When BeMg3Te3S [Cm, no. 8] is calculated with WC (remark: doubtful: it includes the strain energy of another functional's geometry), the ΔH_mix relative to BeMg3Te4 (Cm) and BeMg3S4 (Cm) is -0.203 meV/atom.